{"formula": "Au2Co3Ta2", "sg": "#166", "case": "(0001) surface plane, t_film = 13.3 Å", "xc": "LDA", "density of states within about 0.2 eV of the Fermi level [states/eV per atom]": 0.921, "spin polarisation near the Fermi level [%]": -3.79, "largest spin moment on one atom [μB]": 0.335}
{"formula": "PdPt4Fe5", "sg": "#123", "xc": "PBEsol", "density of states within about 0.2 eV of the Fermi level [states/eV per atom]": 0.645, "spin polarisation near the Fermi level [%]": -38.66, "shear modulus (Hill average) [GPa]": 108.2, "Young's modulus (Hill average) [GPa]": 279.9, "elastic constant C11 [GPa]": 420.7, "elastic constant C12 [GPa]": 88.17}
{"formula": "YNi4Ga2Al", "sg": "R-3m", "xc": "r²SCAN", "density of states within about 0.2 eV of the Fermi level [states/eV per atom]": 0.426}
{"formula": "InNi2U", "sg": "#225", "xc": "PBEsol", "density of states within about 0.2 eV of the Fermi level [states/eV per atom]": 1.501, "mean Fermi velocity [10⁵ m/s]": 1.888}
{"formula": "AgAuScY", "sg": "#216", "xc": "HSE06", "density of states within about 0.2 eV of the Fermi level [states/eV per atom]": 0.544, "mean Fermi velocity [10⁵ m/s]": 5.742}
{"formula": "TaMnTe2", "sg": "P21/c", "case": "sheet, 2 layers", "xc": "rVV10", "density of states within about 0.2 eV of the Fermi level [states/eV per atom]": 0.749}
{"formula": "SnPd2Pt2", "sg": "#12", "case": "(100) surface plane, t_film = 9.4 Å", "xc": "HSE06", "density of states within about 0.2 eV of the Fermi level [states/eV per atom]": 0.465}
{"formula": "GaNb4Ge", "sg": "#124", "case": "(101) surface plane, t_film = 6.0 Å", "xc": "r2SCAN+SOC", "density of states within about 0.2 eV of the Fermi level [states/eV per atom]": 0.777}